Relaxed structures from a DFT study of V on Ru's site at the basal ⟨a⟩ edge dislocation in Ru (P63/mmc)

They can include metastable forms and reference structures, such as a clean host or a free molecule. Learned potentials proposed many of the starting structures, and made any amorphous part.

The defect in the dipole's cell (Ru743V), relaxed in PBEsol with the first 506 atoms held:
744
Lattice="41.8698 0 0 0.0729 25.5336 2.3305 0 0 9.3219" pbc="T T T"
Ru 9.901 5.577 0.554
Ru 4.471 1.298 0.74
Ru 15.733 1.311 0.733
Ru 7.262 1.406 0.698
Ru 10.095 1.443 0.69
Ru 12.938 1.419 0.696
Ru 4.173 5.471 0.749
Ru 16.022 5.474 0.738
Ru 7.103 5.578 0.681
Ru 13.245 5.621 0.669
Ru 35.215 0.752 0.82
Ru 37.989 0.869 0.803
Ru 40.768 1.008 0.784
Ru 1.676 1.15 0.764
Ru 18.534 1.159 0.763
Ru 29.698 4.915 0.788
Ru 32.416 4.92 0.789
Ru 26.981 4.971 0.786
Ru 35.134 4.976 0.785
Ru 24.264 5.072 0.781
Ru 37.849 5.077 0.781
Ru 21.541 5.201 0.775
Ru 40.57 5.202 0.775
Ru 1.43 5.335 0.768
Ru 18.815 5.339 0.767
Ru 8.628 3.496 1.405
Ru 11.547 3.532 1.365
Ru 0.19 3.17 1.537
Ru 20.036 3.173 1.536
Ru 2.963 3.311 1.514
Ru 17.249 3.324 1.504
Ru 5.788 3.47 1.456
Ru 14.428 3.473 1.461
Ru 31.063 7.032 1.546
Ru 25.691 7.139 1.548
Ru 28.376 7.061 1.546
Ru 33.751 7.065 1.547
Ru 36.436 7.144 1.549
Ru 36.339 11.405 1.531
Ru 38.963 11.541 1.546
Ru 38.817 15.85 1.534
Ru 28.304 2.821 1.577
Ru 31.051 2.791 1.58
Ru 33.801 2.825 1.576
Ru 25.554 2.906 1.566
Ru 36.548 2.911 1.566
Ru 22.799 3.031 1.552
Ru 39.3 3.033 1.553
Ru 23.013 7.254 1.551
Ru 39.115 7.257 1.551
Ru 20.35 7.39 1.56
Ru 41.782 7.389 1.557
Ru 2.553 7.53 1.575
Ru 17.712 7.539 1.58
Ru 5.15 7.698 1.622
Ru 15.136 7.723 1.636
Ru 41.578 11.687 1.561
Ru 2.316 11.837 1.58
Ru 17.971 11.848 1.583
Ru 4.92 11.984 1.602
Ru 15.368 11.998 1.605
Ru 7.533 12.089 1.621
Ru 10.146 12.115 1.636
Ru 12.755 12.094 1.623
Ru 41.43 16 1.55
Ru 2.19 16.139 1.56
Ru 4.835 16.262 1.568
Ru 7.493 16.35 1.574
Ru 15.468 16.273 1.569
Ru 10.153 16.38 1.577
Ru 12.812 16.356 1.575
Ru 7.663 7.888 1.708
Ru 12.62 7.874 1.74
Ru 10.159 7.818 1.769
Ru 11.422 5.6 2.842
Ru 8.68 5.588 2.918
Ru 8.665 1.425 3.028
Ru 11.523 1.447 3.008
Ru 14.332 1.374 3.049
Ru 5.598 5.536 3.048
Ru 36.601 0.806 3.144
Ru 39.378 0.937 3.123
Ru 0.287 1.079 3.105
Ru 19.927 1.083 3.104
Ru 3.072 1.224 3.084
Ru 17.135 1.235 3.081
Ru 5.876 1.366 3.051
Ru 28.34 4.937 3.118
Ru 31.057 4.91 3.119
Ru 33.775 4.941 3.117
Ru 25.622 5.018 3.114
Ru 36.492 5.023 3.114
Ru 22.904 5.135 3.109
Ru 39.209 5.138 3.109
Ru 0.062 5.268 3.103
Ru 20.179 5.269 3.102
Ru 2.804 5.402 3.094
Ru 17.424 5.408 3.087
Ru 14.637 5.551 3.055
Ru 33.728 9.185 3.083
Ru 36.386 9.271 3.089
Ru 39.031 9.393 3.096
Ru 20.483 9.535 3.108
Ru 41.662 9.532 3.106
Ru 2.405 9.682 3.123
Ru 17.877 9.694 3.126
Ru 38.906 13.695 3.076
Ru 41.514 13.845 3.095
Ru 2.259 13.991 3.11
Ru 4.883 14.128 3.126
Ru 15.413 14.139 3.127
Ru 7.516 14.218 3.138
Ru 12.781 14.225 3.141
Ru 10.149 14.255 3.145
Ru 38.666 18.003 3.083
Ru 41.309 18.143 3.099
Ru 2.106 18.274 3.105
Ru 4.784 18.389 3.108
Ru 15.529 18.399 3.109
Ru 7.47 18.469 3.11
Ru 10.157 18.503 3.111
Ru 12.845 18.476 3.11
Ru 38.25 22.219 3.148
Ru 41.029 22.362 3.119
Ru 1.918 22.499 3.104
Ru 4.67 22.621 3.091
Ru 15.664 22.633 3.09
Ru 7.418 22.709 3.08
Ru 10.166 22.745 3.076
Ru 12.916 22.717 3.08
Ru 33.83 0.711 3.159
Ru 4.992 9.849 3.151
Ru 15.295 9.866 3.158
Ru 7.577 9.971 3.202
Ru 10.145 9.992 3.228
Ru 12.716 9.982 3.209
Ru 10.095 3.496 3.707
Ru 12.965 3.523 3.729
Ru 4.374 3.387 3.818
Ru 15.847 3.402 3.819
Ru 7.219 3.535 3.766
Ru 6.004 24.78 3.836
Ru 14.339 24.794 3.835
Ru 8.776 24.852 3.818
Ru 11.563 24.857 3.816
Ru 29.679 2.797 3.911
Ru 32.426 2.8 3.909
Ru 26.929 2.857 3.902
Ru 35.174 2.863 3.902
Ru 24.178 2.965 3.89
Ru 37.924 2.969 3.89
Ru 21.42 3.101 3.875
Ru 40.679 3.101 3.876
Ru 1.574 3.241 3.858
Ru 18.645 3.248 3.851
Ru 29.719 7.038 3.877
Ru 32.407 7.041 3.877
Ru 27.032 7.095 3.877
Ru 35.094 7.098 3.878
Ru 24.351 7.192 3.88
Ru 37.776 7.198 3.88
Ru 21.679 7.32 3.885
Ru 40.451 7.322 3.884
Ru 1.236 7.458 3.894
Ru 19.028 7.463 3.896
Ru 3.858 7.61 3.922
Ru 16.419 7.627 3.931
Ru 37.652 11.47 3.869
Ru 40.271 11.614 3.884
Ru 1.012 11.762 3.901
Ru 3.618 11.914 3.922
Ru 16.671 11.926 3.925
Ru 6.225 12.043 3.942
Ru 14.065 12.057 3.946
Ru 40.121 15.926 3.873
Ru 0.873 16.07 3.886
Ru 3.511 16.205 3.895
Ru 16.792 16.215 3.895
Ru 6.163 16.311 3.901
Ru 14.141 16.321 3.902
Ru 8.823 16.374 3.906
Ru 11.482 16.376 3.906
Ru 39.795 20.197 3.889
Ru 0.649 20.329 3.881
Ru 3.369 20.455 3.876
Ru 16.955 20.466 3.876
Ru 6.086 20.557 3.871
Ru 8.803 20.618 3.868
Ru 11.521 20.618 3.868
Ru 14.239 20.567 3.871
Ru 36.747 24.236 3.919
Ru 39.541 24.381 3.892
Ru 0.451 24.524 3.873
Ru 3.228 24.663 3.855
Ru 17.116 24.674 3.852
Ru 6.408 7.809 3.983
Ru 13.884 7.835 4.021
Ru 8.841 12.116 3.961
Ru 11.449 12.112 3.962
Ru 8.9 7.882 4.086
Ru 11.399 7.853 4.086
Ru 10.269 5.571 5.209
Ru 13.051 5.58 5.301
Ru 40.768 1.008 5.445
Ru 1.677 1.151 5.426
Ru 18.533 1.158 5.423
Ru 4.471 1.296 5.399
Ru 15.732 1.314 5.398
Ru 7.263 1.408 5.362
Ru 10.099 1.441 5.35
Ru 12.938 1.415 5.354
Ru 29.699 4.918 5.45
Ru 32.417 4.917 5.449
Ru 26.981 4.971 5.446
Ru 35.133 4.976 5.447
Ru 24.264 5.072 5.442
Ru 37.85 5.078 5.442
Ru 21.542 5.2 5.436
Ru 40.57 5.203 5.437
Ru 1.424 5.335 5.429
Ru 18.805 5.34 5.428
Ru 4.2 5.466 5.408
Ru 16.055 5.485 5.403
Ru 6.974 5.611 5.356
Ru 35.058 9.222 5.416
Ru 37.711 9.328 5.423
Ru 40.349 9.462 5.431
Ru 1.101 9.605 5.444
Ru 19.177 9.613 5.447
Ru 37.604 13.618 5.395
Ru 40.21 13.77 5.416
Ru 0.951 13.918 5.433
Ru 3.57 14.062 5.449
Ru 39.986 18.074 5.423
Ru 0.77 18.21 5.434
Ru 3.444 18.335 5.437
Ru 6.126 18.435 5.439
Ru 14.188 18.442 5.44
Ru 8.813 18.493 5.441
Ru 11.502 18.498 5.441
Ru 0.54 22.431 5.442
Ru 3.295 22.563 5.428
Ru 17.041 22.574 5.428
Ru 6.044 22.671 5.416
Ru 8.793 22.734 5.408
Ru 11.54 22.739 5.406
Ru 14.29 22.681 5.415
Ru 35.215 0.753 5.481
Ru 37.99 0.869 5.463
Ru 3.703 9.761 5.466
Ru 16.585 9.782 5.469
Ru 6.28 9.925 5.505
Ru 14.003 9.938 5.516
Ru 16.725 14.076 5.45
Ru 6.198 14.183 5.463
Ru 8.833 14.246 5.474
Ru 14.098 14.19 5.466
Ru 11.465 14.251 5.474
Ru 39.644 22.291 5.46
Ru 8.864 9.995 5.552
Ru 11.425 9.997 5.553
Ru 8.654 3.524 6.037
Ru 5.778 3.46 6.131
Ru 11.563 3.492 6.06
Ru 14.411 3.491 6.104
Ru 10.173 24.868 6.145
Ru 28.303 2.821 6.237
Ru 31.052 2.791 6.241
Ru 33.8 2.825 6.238
Ru 25.555 2.905 6.227
Ru 36.549 2.911 6.227
Ru 22.8 3.03 6.213
Ru 39.301 3.033 6.214
Ru 0.189 3.17 6.199
Ru 20.034 3.174 6.195
Ru 2.968 3.313 6.171
Ru 17.253 3.323 6.17
Ru 31.063 7.032 6.207
Ru 25.691 7.139 6.209
Ru 28.375 7.061 6.207
Ru 33.75 7.065 6.208
Ru 36.436 7.144 6.209
Ru 23.013 7.254 6.212
Ru 39.115 7.258 6.212
Ru 20.35 7.39 6.219
Ru 41.782 7.389 6.219
Ru 2.556 7.528 6.234
Ru 17.717 7.541 6.242
Ru 36.338 11.404 6.192
Ru 38.963 11.541 6.207
Ru 41.578 11.687 6.222
Ru 2.316 11.837 6.241
Ru 17.971 11.849 6.244
Ru 38.818 15.85 6.194
Ru 41.43 15.999 6.211
Ru 2.19 16.139 6.221
Ru 4.835 16.262 6.229
Ru 7.493 16.349 6.235
Ru 15.468 16.273 6.23
Ru 10.152 16.38 6.238
Ru 12.812 16.356 6.235
Ru 38.414 20.13 6.224
Ru 41.158 20.264 6.215
Ru 2.01 20.394 6.209
Ru 4.727 20.509 6.204
Ru 15.597 20.52 6.204
Ru 7.445 20.594 6.2
Ru 10.162 20.626 6.198
Ru 12.879 20.6 6.2
Ru 38.146 24.308 6.234
Ru 40.931 24.453 6.213
Ru 1.84 24.595 6.194
Ru 18.507 24.604 6.193
Ru 4.617 24.726 6.174
Ru 15.727 24.736 6.174
Ru 7.388 24.823 6.159
Ru 12.949 24.831 6.153
Ru 5.148 7.696 6.282
Ru 15.139 7.734 6.302
Ru 4.92 11.984 6.263
Ru 15.369 11.998 6.266
Ru 7.533 12.088 6.28
Ru 10.145 12.115 6.297
Ru 12.755 12.094 6.286
Ru 10.139 7.82 6.431
Ru 7.669 7.877 6.381
Ru 12.633 7.89 6.387
Ru 8.727 5.606 7.514
Ru 11.46 5.591 7.553
Ru 3.073 1.223 7.745
Ru 17.135 1.237 7.741
Ru 5.872 1.363 7.715
Ru 8.673 1.441 7.674
Ru 11.529 1.432 7.689
Ru 14.325 1.382 7.705
Ru 5.578 5.539 7.727
Ru 14.614 5.551 7.693
Ru 33.728 9.184 7.744
Ru 38.906 13.695 7.737
Ru 38.669 18.001 7.742
Ru 7.418 22.709 7.742
Ru 10.167 22.744 7.737
Ru 12.915 22.716 7.74
Ru 33.826 0.711 7.824
Ru 36.601 0.808 7.803
Ru 39.378 0.937 7.785
Ru 0.286 1.079 7.766
Ru 19.926 1.083 7.765
Ru 28.34 4.937 7.779
Ru 31.057 4.91 7.78
Ru 33.775 4.941 7.779
Ru 25.622 5.018 7.775
Ru 36.492 5.023 7.775
Ru 22.904 5.135 7.77
Ru 39.209 5.138 7.77
Ru 0.06 5.268 7.764
Ru 20.178 5.269 7.763
Ru 2.807 5.401 7.752
Ru 17.427 5.41 7.752
Ru 36.386 9.271 7.75
Ru 39.031 9.393 7.757
Ru 20.483 9.535 7.768
Ru 41.662 9.532 7.768
Ru 2.405 9.682 7.783
Ru 17.878 9.694 7.788
Ru 4.992 9.846 7.812
Ru 15.296 9.871 7.82
Ru 41.515 13.844 7.756
Ru 2.259 13.991 7.771
Ru 4.883 14.127 7.786
Ru 15.413 14.14 7.789
Ru 7.516 14.219 7.8
Ru 12.781 14.225 7.801
Ru 10.149 14.255 7.806
Ru 41.309 18.143 7.761
Ru 2.105 18.275 7.767
Ru 4.785 18.389 7.769
Ru 15.53 18.399 7.77
Ru 7.469 18.47 7.771
Ru 10.158 18.503 7.772
Ru 12.845 18.476 7.771
Ru 38.255 22.221 7.804
Ru 41.028 22.362 7.781
Ru 1.919 22.499 7.765
Ru 4.671 22.622 7.751
Ru 15.664 22.633 7.752
Ru 7.572 9.978 7.861
Ru 10.147 9.992 7.889
Ru 12.711 9.979 7.872
Ru 7.233 3.523 8.403
Ru 10.09 3.501 8.373
Ru 12.978 3.547 8.415
Ru 21.419 3.101 8.536
Ru 40.678 3.101 8.538
Ru 1.576 3.241 8.517
Ru 18.647 3.249 8.515
Ru 4.365 3.387 8.488
Ru 15.836 3.402 8.469
Ru 29.719 7.039 8.538
Ru 32.407 7.04 8.538
Ru 27.032 7.094 8.539
Ru 35.094 7.1 8.539
Ru 24.351 7.193 8.541
Ru 37.776 7.197 8.541
Ru 21.679 7.32 8.545
Ru 40.451 7.322 8.545
Ru 37.652 11.469 8.53
Ru 40.271 11.614 8.545
Ru 40.12 15.926 8.534
Ru 0.873 16.071 8.547
Ru 39.789 20.197 8.549
Ru 0.649 20.33 8.542
Ru 3.37 20.455 8.537
Ru 16.956 20.466 8.537
Ru 6.086 20.557 8.532
Ru 8.803 20.615 8.529
Ru 11.521 20.622 8.529
Ru 14.238 20.566 8.532
Ru 0.45 24.524 8.534
Ru 3.229 24.663 8.515
Ru 17.116 24.675 8.513
Ru 6.003 24.781 8.498
Ru 8.778 24.85 8.479
Ru 14.338 24.793 8.495
Ru 11.565 24.858 8.479
Ru 29.678 2.797 8.571
Ru 32.425 2.8 8.572
Ru 26.929 2.857 8.563
Ru 35.175 2.863 8.563
Ru 24.178 2.964 8.551
Ru 37.923 2.969 8.551
Ru 1.237 7.458 8.554
Ru 19.03 7.463 8.559
Ru 3.858 7.607 8.583
Ru 16.42 7.631 8.595
Ru 1.012 11.762 8.562
Ru 3.618 11.912 8.583
Ru 16.671 11.928 8.587
Ru 6.224 12.047 8.604
Ru 8.841 12.112 8.62
Ru 11.449 12.118 8.625
Ru 14.064 12.053 8.607
Ru 3.511 16.204 8.556
Ru 16.792 16.216 8.557
Ru 6.163 16.312 8.562
Ru 14.141 16.32 8.564
Ru 8.823 16.373 8.567
Ru 11.483 16.377 8.567
Ru 36.747 24.234 8.578
Ru 39.541 24.382 8.554
Ru 6.411 7.811 8.66
Ru 13.888 7.837 8.66
Ru 8.905 7.877 8.739
Ru 11.405 7.865 8.753
Ru 35.058 9.221 10.077
Ru 37.71 9.328 10.084
Ru 40.349 9.461 10.092
Ru 1.102 9.605 10.105
Ru 19.177 9.613 10.107
Ru 3.701 9.763 10.126
Ru 16.581 9.779 10.133
Ru 37.604 13.62 10.057
Ru 40.21 13.77 10.077
Ru 0.951 13.918 10.094
Ru 3.57 14.063 10.11
Ru 16.725 14.075 10.112
Ru 6.198 14.181 10.124
Ru 8.833 14.248 10.134
Ru 11.465 14.249 10.136
Ru 14.098 14.192 10.126
Ru 39.985 18.074 10.086
Ru 0.77 18.21 10.094
Ru 3.444 18.335 10.098
Ru 6.126 18.434 10.101
Ru 14.188 18.444 10.101
Ru 8.813 18.495 10.102
Ru 11.502 18.497 10.102
Ru 39.642 22.291 10.123
Ru 0.54 22.431 10.102
Ru 3.295 22.563 10.089
Ru 17.041 22.575 10.089
Ru 6.044 22.671 10.077
Ru 8.793 22.735 10.068
Ru 11.541 22.739 10.069
Ru 14.289 22.68 10.076
Ru 6.283 9.923 10.167
Ru 14.004 9.938 10.177
Ru 8.863 10.001 10.21
Ru 11.424 9.991 10.218
Ru 4.617 24.724 10.837
Ru 15.725 24.739 10.833
Ru 7.392 24.823 10.816
Ru 12.953 24.833 10.817
Ru 10.167 24.869 10.807
Ru 38.411 20.131 10.888
Ru 41.159 20.264 10.876
Ru 2.01 20.394 10.87
Ru 4.728 20.509 10.865
Ru 15.597 20.52 10.865
Ru 7.445 20.593 10.861
Ru 10.162 20.626 10.859
Ru 12.88 20.6 10.861
Ru 38.145 24.309 10.896
Ru 40.932 24.453 10.874
Ru 1.84 24.595 10.855
Ru 18.506 24.604 10.854
Ru 26.88 0.745 0.822
Ru 29.652 0.677 0.839
Ru 32.44 0.684 0.838
Ru 24.102 0.864 0.804
Ru 21.32 1.008 0.784
Ru 28.506 15.547 1.445
Ru 31.066 15.548 1.422
Ru 28.44 11.307 1.516
Ru 31.073 11.281 1.511
Ru 33.706 11.315 1.517
Ru 25.809 11.399 1.528
Ru 23.186 11.535 1.546
Ru 33.646 15.557 1.454
Ru 25.935 15.674 1.495
Ru 36.227 15.687 1.503
Ru 23.35 15.846 1.533
Ru 20.576 11.691 1.563
Ru 20.741 16.005 1.552
Ru 18.114 16.15 1.561
Ru 28.562 17.65 2.917
Ru 31.07 17.711 2.88
Ru 33.547 17.658 2.93
Ru 28.463 13.435 3.034
Ru 31.074 13.421 3.018
Ru 33.687 13.448 3.035
Ru 26.065 17.787 3.048
Ru 36.069 17.836 3.034
Ru 25.491 0.801 3.143
Ru 22.712 0.935 3.125
Ru 28.408 9.18 3.083
Ru 31.069 9.155 3.079
Ru 25.753 9.263 3.088
Ru 23.109 9.389 3.096
Ru 25.854 13.528 3.056
Ru 36.301 13.549 3.054
Ru 23.252 13.689 3.075
Ru 20.647 13.848 3.095
Ru 18.035 14.001 3.112
Ru 23.504 17.997 3.086
Ru 20.872 18.149 3.102
Ru 18.209 18.285 3.107
Ru 23.966 22.215 3.149
Ru 21.187 22.365 3.124
Ru 18.419 22.508 3.105
Ru 28.27 0.705 3.164
Ru 31.046 0.668 3.172
Ru 26.814 22.044 3.214
Ru 35.439 22.072 3.187
Ru 29.654 22.045 3.26
Ru 32.565 22.01 3.282
Ru 29.758 11.285 3.844
Ru 32.388 11.29 3.843
Ru 29.794 15.54 3.761
Ru 32.354 15.542 3.761
Ru 27.218 15.603 3.798
Ru 34.939 15.608 3.811
Ru 27.124 11.352 3.851
Ru 35.023 11.351 3.854
Ru 24.495 11.462 3.87
Ru 21.88 11.614 3.885
Ru 19.273 11.77 3.904
Ru 24.635 15.753 3.854
Ru 37.518 15.771 3.85
Ru 22.046 15.925 3.874
Ru 19.428 16.078 3.889
Ru 25.167 20.055 3.916
Ru 37.018 20.066 3.91
Ru 22.417 20.2 3.893
Ru 19.679 20.339 3.884
Ru 25.487 24.223 3.921
Ru 22.686 24.38 3.896
Ru 19.899 24.529 3.873
Ru 34.244 19.92 3.962
Ru 28.174 19.958 4.031
Ru 28.278 24.121 3.965
Ru 31.12 24.094 3.967
Ru 33.955 24.125 3.956
Ru 30.946 19.963 4.103
Ru 29.821 17.682 5.226
Ru 32.322 17.654 5.223
Ru 27.34 17.7 5.293
Ru 34.813 17.722 5.333
Ru 21.319 1.009 5.446
Ru 27.08 9.216 5.415
Ru 29.738 9.161 5.411
Ru 32.399 9.161 5.411
Ru 24.429 9.324 5.422
Ru 21.794 9.46 5.431
Ru 29.773 13.424 5.353
Ru 32.379 13.419 5.354
Ru 27.156 13.48 5.373
Ru 34.996 13.49 5.375
Ru 24.551 13.614 5.397
Ru 21.95 13.77 5.417
Ru 19.342 13.926 5.435
Ru 24.807 17.914 5.391
Ru 37.362 17.921 5.394
Ru 22.195 18.076 5.426
Ru 19.543 18.219 5.435
Ru 16.87 18.346 5.439
Ru 19.799 22.438 5.444
Ru 26.879 0.744 5.483
Ru 29.655 0.68 5.502
Ru 32.442 0.682 5.5
Ru 24.103 0.864 5.466
Ru 25.374 22.136 5.502
Ru 36.844 22.145 5.5
Ru 22.576 22.291 5.469
Ru 28.252 22.016 5.593
Ru 31.124 22.04 5.607
Ru 33.999 21.998 5.552
Ru 28.505 15.548 6.103
Ru 31.076 15.544 6.088
Ru 33.643 15.563 6.112
Ru 28.441 11.311 6.174
Ru 31.073 11.28 6.171
Ru 33.706 11.317 6.178
Ru 25.808 11.397 6.191
Ru 23.187 11.539 6.207
Ru 20.576 11.692 6.225
Ru 25.929 15.67 6.168
Ru 36.23 15.683 6.165
Ru 23.347 15.846 6.197
Ru 20.74 16.004 6.212
Ru 18.112 16.149 6.223
Ru 23.798 20.13 6.235
Ru 21.041 20.269 6.218
Ru 18.317 20.404 6.211
Ru 24.084 24.304 6.238
Ru 21.291 24.456 6.214
Ru 26.584 19.985 6.266
Ru 35.62 19.996 6.27
Ru 29.697 24.089 6.311
Ru 32.552 24.109 6.289
Ru 26.885 24.164 6.269
Ru 35.342 24.167 6.268
Ru 32.53 19.947 6.404
Ru 29.799 19.936 6.477
Ru 28.614 17.65 7.546
Ru 31.064 17.734 7.535
Ru 33.559 17.644 7.607
Ru 28.41 9.18 7.743
Ru 31.068 9.156 7.74
Ru 25.752 9.265 7.75
Ru 28.469 13.432 7.695
Ru 31.075 13.423 7.68
Ru 33.687 13.446 7.696
Ru 25.855 13.54 7.718
Ru 36.301 13.548 7.715
Ru 23.254 13.694 7.738
Ru 26.101 17.829 7.708
Ru 36.071 17.833 7.694
Ru 23.515 18.003 7.745
Ru 28.265 0.703 7.822
Ru 31.05 0.666 7.832
Ru 25.493 0.798 7.807
Ru 22.712 0.935 7.786
Ru 23.109 9.389 7.757
Ru 20.648 13.849 7.757
Ru 18.035 14.002 7.773
Ru 20.874 18.149 7.761
Ru 18.209 18.284 7.769
Ru 23.971 22.214 7.817
Ru 21.184 22.366 7.784
Ru 18.42 22.508 7.767
Ru 32.589 22.039 7.913
Ru 26.789 22.065 7.859
Ru 35.43 22.062 7.862
Ru 29.672 22.002 7.956
Ru 32.355 15.534 8.429
Ru 29.794 15.55 8.421
Ru 27.123 11.348 8.513
Ru 29.757 11.292 8.502
Ru 32.388 11.289 8.504
Ru 35.023 11.353 8.515
Ru 24.497 11.469 8.528
Ru 21.881 11.614 8.546
Ru 27.22 15.614 8.479
Ru 34.937 15.609 8.471
Ru 24.649 15.771 8.513
Ru 37.52 15.769 8.513
Ru 22.049 15.928 8.536
Ru 19.43 16.078 8.549
Ru 19.68 20.338 8.545
Ru 19.899 24.53 8.534
Ru 19.273 11.77 8.564
Ru 27.962 19.886 8.639
Ru 34.112 19.956 8.635
Ru 25.204 20.065 8.587
Ru 37.046 20.06 8.569
Ru 22.407 20.2 8.554
Ru 28.28 24.118 8.622
Ru 31.121 24.09 8.629
Ru 33.956 24.127 8.621
Ru 25.486 24.226 8.587
Ru 22.685 24.379 8.556
Ru 31.318 19.959 8.765
Ru 29.773 17.687 9.865
Ru 32.305 17.661 9.899
Ru 29.772 13.411 10.01
Ru 32.379 13.424 10.018
Ru 27.157 13.495 10.034
Ru 34.997 13.487 10.035
V 27.344 17.736 9.978
Ru 34.799 17.722 9.974
Ru 24.837 17.916 10.048
Ru 27.08 9.226 10.075
Ru 29.739 9.16 10.07
Ru 32.398 9.162 10.072
Ru 24.429 9.323 10.081
Ru 21.793 9.461 10.093
Ru 24.552 13.608 10.053
Ru 21.95 13.771 10.077
Ru 19.343 13.927 10.096
Ru 37.363 17.924 10.056
Ru 22.199 18.077 10.083
Ru 19.55 18.218 10.097
Ru 16.869 18.346 10.1
Ru 22.571 22.289 10.126
Ru 19.802 22.438 10.106
Ru 28.235 21.98 10.22
Ru 33.983 22.008 10.237
Ru 25.39 22.134 10.173
Ru 36.851 22.144 10.153
Ru 31.125 22.033 10.269
Ru 35.638 19.992 10.912
Ru 23.798 20.127 10.892
Ru 21.044 20.268 10.881
Ru 18.317 20.403 10.87
Ru 29.685 24.102 10.95
Ru 26.895 24.155 10.935
Ru 35.345 24.169 10.926
Ru 24.083 24.301 10.899
Ru 21.293 24.455 10.875
Ru 26.622 19.962 10.952
Ru 32.544 24.092 10.966
Ru 29.734 19.943 11.089
Ru 32.479 19.927 11.13
